Simulation summary

| Crystal | Space group | Functional | Remark | Electron effective mass [m₀] |
|---|---|---|---|---|
| LiCu2TaSe2S2 | P2 | WC | doubtful | 1.00 |
| In₅Ga₃Te₄Se₄ | Cm, #8 | HSE12s | - | 0.23 |